DFT results

AM05 gives monoclinic ordered Cd0.25Mg0.5Zn0.25S (C2) a computed band gap of 2.55 eV. HSE06 predicts that the (1 0 0) surface plane of tetragonal Fe4LuGe2 (P4_2/mnm) (slab thickness = 7.0 Å) has a computed band gap of 0.00 eV. rev-vdW-DF2 gives a two-dimensional crystal of monoclinic BiSbSeTe2 (Cm) (2-layer-thick film) a computed band gap of 0.42 eV. HISS predicts that the (101) surface of NbSiSb (P4/nmm) (13.3 Å film) has a computed band gap of 0.00 eV. MS0 predicts that KNaTlPO4 (I-4) has a computed band gap of 3.94 eV. HSEsol predicts that tetragonal ordered Ba1.5Sr1.5LaIn4 (I4/mmm) has a computed band gap of 0.00 eV. PBEsol+DMFT predicts that rhombohedral GeTiSe3 (R-3) has a computed band gap of 0.00 eV. HSE06 predicts that the (0 1 0) surface plane of orthorhombic NiPt2Ti3Si3 (Imm2) (slab thickness = 12.2 Å) has a computed band gap of 0.65 eV. r2SCAN predicts that the (1 1 0) surface plane of tetragonal CuAg4Mg5 (P4/mmm) (slab thickness = 9.1 Å) has a computed band gap of 0.00 eV. HSE06 gives the (11-20) surface plane of trigonal BiRu2O6 (P-31m) (slab thickness = 5.2 Å) a computed band gap of 0.00 eV. r2SCAN predicts that the (10-10) surface plane of rhombohedral LuNaO2 (R-3m) (slab thickness = 5.7 Å) (remark: doubtful: the gap is so narrow that the bands may be crossed or inverted) has a computed band gap of 0.11 eV. PBEsol predicts that the (100) surface of BaAl2Te4 (P4/nbm) (16.9 Å film) has a computed band gap of 1.70 eV.